DFT results

Ni on Ga's site in β-Ga2O3 in C2/m (octahedral Ga site, charge +1) was studied in PBEsol (partly with r2SCAN force constants) + T-matrix (remark: not checked against measurements; the defect's scattering is probably a little low; a charged defect's resonance can depend on the cell's size; the change in the bonds probably reaches beyond the atoms calculated), where its lowest resonant phonon-scattering frequency (sharp or broad, from the scattering phase shifts) equals 4.9 THz.